First-principles data

[r2SCAN+U] Sr2InNpO6 [P21/c]: EFG tensor eigenvalue Vzz for Sr = -4.93 ×10²¹ V/m², asymmetry parameter η of the Sr EFG tensor = 0.20, size of the Sr NMR quadrupolar coupling CQ = 36.4 MHz, max. NQR freq. (Sr) = 6.05 MHz, EFG tensor eigenvalue Vzz for In = 2.44 ×10²¹ V/m², asymmetry parameter η of the In EFG tensor = 0.71
[HSE06 hybrid DFT] tetragonal strontium cobalt vanadate [I41cd]: calculated Eg (direct) = 3.73 eV
[r2SCAN meta-GGA] PrMgRh [Pnma]: elastic constant C44 = 33.1 GPa, elastic constant C55 = 26.5 GPa, elastic constant C66 = 31.8 GPa
[r2SCAN+rVV10] KGdMnTe3 [Cmcm]: ΔE to next VB (same spin) = 0.00 eV